Calculated properties

When B on C's site next to Mg on Si's site in 4H-SiC (space group P63mc) (4H polytype, charge -2, spin 1/2, on the quasi-cubic site of C and the quasi-cubic site of Si, about C3v symmetry, nucleus: Si with 1 B at 1.89 Å and 3 C at 1.89 to 1.92 Å, 1.89 Å from the atom with the most spin, mean of 3 alike) is calculated with DD-PBE0 on HSE06 geometries (remark: the isotropic part lacks core polarization), the isotropic hyperfine interaction with the ²⁹Si nucleus is 26.6 MHz and the A_dip(²⁹Si) (A∥ = A_iso + 2A_dip) is 1.30 MHz.
When a Rh interstitial in c-silicon (charge +1, spin 1, about Td symmetry, nucleus: Si with 4 Si at 2.33 to 2.40 Å and 1 Rh at 2.48 Å, 2.48 Å from the atom with the most spin, mean of 4 alike) is calculated with r²SCAN on HSE06 geometries (remark: the isotropic part lacks core polarization), the isotropic hyperfine interaction with the ²⁹Si nucleus is -17.3 MHz and the A_dip(²⁹Si) (A∥ = A_iso + 2A_dip) is 4.05 MHz.